Vacancy-mediated Ru diffusion in TiTaN2 [I41/amd] (atomically ordered alloy, impurity substituting for nitrogen and paired with a vacant nitrogen site) was studied in DFT-r2SCAN, where its Bader charge of Ru (in the lowest state) equals -1.52 e, its magnetic moment of Ru (in the lowest state) equals 0.0 μB, its relaxation volume (in the lowest state) equals 12.3 Å³, its shortest Ru-Ti distance (in the lowest state) equals 2.17 Å and its shortest Ru-Ta distance (in the lowest state) equals 2.44 Å.

Within DFT-r2SCAN, 1/2[1-11](110) slip in CoAl [Pm-3m] (ε_∥ = +2% (biaxial, in-plane, tension positive)) (remark: not checked against measurements) is found to have a unstable stacking fault energy (relaxed only along the normal) of 1620 mJ/m², a fraction of the slip at the energy's maximum (relaxed only along the normal) of 0.64, a greatest restoring stress (relaxed only along the normal) of 18.00 GPa and a fault energy after the whole slip (relaxed only along the normal) of 1498 mJ/m².

An O atom (bonded to 2 In and 1 Ga; 3.19 Å from the defect) at an O vacancy holding one H (charge -1; as H on metal; the missing O was bonded to 1 In, 2 Ga and 1 Zn; nearest metals Ga at 1.8 Å, Ga at 2.1 Å, In at 2.3 Å, Zn at 2.4 Å and In at 3.7 Å) in amorphous InGaZnO4 was studied in HSE06 on r2SCAN geometries (remark: such values missed their lab check; a learned potential made the glass; metals trap two of the electrons, and in HSE06 such forms are almost never as stable as charge +1), where its quadrupole coupling C_Q of ¹⁷O equals 4.71 MHz.

In-substituted wurtzite AlN (16.7% cation-site substitution) (single-domain, fully relaxed Al40In8N48 supercell, one special quasi-random structure) was studied in r2SCAN+rVV10 (remark: not checked against measurements), where its elastic constant C11 equals 365 GPa, its elastic constant C12 equals 135 GPa, its elastic constant C13 equals 106 GPa, its elastic constant C33 equals 361 GPa and its elastic constant C44 equals 104 GPa.

Rh_2 on hydroxylated α-Al2O3(0001) (15.3 bridging OH nm⁻²) (lowest-energy structure found, unreacted with the surface) was studied in r2SCAN+rVV10 (remark: this method missed its lab check), where its binding energy per atom against isolated adatoms (positive if bound) equals 0.91 eV, its energy to detach one atom as an isolated adatom equals 1.81 eV, its energy per atom relative to the bulk metal equals 3.77 eV and its binding energy per atom against free atoms (positive if bound) equals 2.01 eV.

Within HSE06 on r2SCAN geometries, a Ga atom (bonded to 4 O; 3.94 Å from the defect) at interstitial H (charge -1; as H on metal; nearest metals Zn at 1.6 Å, Zn at 1.7 Å, In at 2.6 Å, Ga at 2.9 Å and Zn at 3.2 Å) in a-InGaZnO (In:Ga:Zn = 2:1:1) (remark: such values missed their lab check; a learned potential made the glass; usually not the lowest form at this charge; includes a lasting rearrangement of the glass) is found to have a quadrupole coupling C_Q of ⁷¹Ga of 21.9 MHz.

an adlayer of acac on Si-terminated CoSi2(111) (1.12 nm² cell, acac: acetylacetonate) was studied in optB88-vdW//rev-vdW-DF2 (remark: not checked against measurements), where its mean formation energy per adsorbate (0.9 per nm², against CH4(g), H2O(g) and H2(g)) equals 4.09 eV, its mean formation energy per adsorbate (1.8 per nm², against CH4(g), H2O(g) and H2(g)) equals 4.06 eV and its mean formation energy per adsorbate (2.7 per nm², against CH4(g), H2O(g) and H2(g)) equals 4.11 eV.

SiMe3(NEt2) adsorbed on Ru(0001), with a full layer of H in fcc hollows (adsorbed without dissociation, 0.99/nm²) was studied in r2SCAN+rVV10 (remark: not checked against measurements; at best metastable, as a reacted form is lower in r2SCAN+rVV10), where its adsorption energy (negative if bound) equals -0.74 eV.

The reaction NH2* + BuSH → SBu* + NH3 (BuSH = butanethiol) on aminated monoclinic HfO2(001), with 3.8 bridging NH2 and 3.8 bridging OH per nm² (1.06 nm² cell) was studied in r2SCAN+rVV10 (remark: the slab has a lower form), where its zero-point correction to the transition-state energy (relative to the separated reactants) equals -0.02 eV.

Within ωB97M-V/SMD//B3LYP-D4 with no outer waters, aqueous [Ta(O2)2(OH)3]²⁻ (distorted pentagonal bipyramidal, singlet, ligand bound by 4 O; ligand, in any protonation state: peroxide) is found to have an intrinsic atomic orbital charge on Ta of 1.90 e, a mean intrinsic atomic orbital charge per O2 ligand of -1.14 e, a mean intrinsic atomic orbital charge per hydroxide ligand of -0.54 e and an intrinsic atomic orbital charge on the most positive H of 0.392 e.

Within DFT-r2SCAN, an O atom (bonded to 1 In, 1 Ga and 1 Zn; 1.57 Å from the defect) at interstitial H (charge -1; as a hydroxyl; nearest metals Zn at 2.3 Å, Ga at 2.5 Å, Ga at 2.5 Å, Zn at 2.6 Å and Zn at 2.8 Å) in a-InGaZnO (In:Ga:Zn = 2:1:2) (remark: not checked against measurements; a learned potential made the glass; metals trap two of the electrons, and in HSE06 such forms are almost never as stable as charge +1; without the cell's charged background, about 0.2 eV higher per unit of positive charge; with the core hole its sign may differ) is found to have an initial-state O 1s binding-energy shift (relative to its element's mean in the defect-free film) of 0.10 eV and an initial-state O 1s binding-energy shift (relative to the same atom without the defect) of 0.16 eV.

Within RPBE//r2SCAN+rVV10, the reaction O-H* + O-Hf(NEtMe)3* → (O)2Hf(NEtMe)2* + HNEtMe (later ligand exchange; following O-H* + Hf(NEtMe)4 → O-Hf(NEtMe)3* + HNEtMe; the grafted Hf is bonded to one O of the surface) on Si(100) (2×1) dimer surface, one OH and one H per dimer, OH on the same-side atom of successive dimers (1.18 nm² surface cell) (remark: r2SCAN+rVV10 missed its lab check on barriers; may be largely strain) is found to have an activation barrier of 0.32 eV, a reverse barrier (from the adsorbed products) of 1.05 eV and an overall barrier (largest rise from any state to a later one, desorption included) of 0.32 eV.

Within r2SCAN+rVV10, a cluster of 2 Mo atoms on TiN(111) where the next N layer is replaced in full by F (remark: an idealized termination; this method missed its lab check; reactions weren't searched for, so a lower one may exist) is found to have an energy of a form that breaks surface bonds, relative to the lowest intact form of -1.62 eV.

Within ωB97X-D3(BJ), gaseous Ta(SiCl3)Cl4⁻ (doublet, rearranged, anion of: tetrachloro(trichlorosilyl)tantalum) is found to have a Hirshfeld charge on the Ta atom of 0.37 e and a Hirshfeld spin population on the Ta atom of 0.76.

the aqueous cleavage of the Si-Si bond of SiH(OSiH3)2-SiH3 (a cluster model of silicon's native oxide) by F⁻ (1 M etchant, 3 more waters treated explicitly, associative channel) was studied in r2SCAN-D4/SMD//B3LYP-D4 (remark: this method missed its lab check), where its Gibbs energy of the fourth transition state relative to the separated reactants (H transfer, 25 °C) equals 40.3 kJ/mol and its Gibbs energy of the product complex relative to the separated reactants (25 °C) equals -85.8 kJ/mol.

Within B2GP-PLYP-D3(BJ)//ωB97X-D3(BJ), gaseous Mo(MeCp)(CO)2 (name: dicarbonyl(methylcyclopentadienyl)molybdenum) is found to have an electronic energy of the quartet relative to the doublet of 0.36 eV.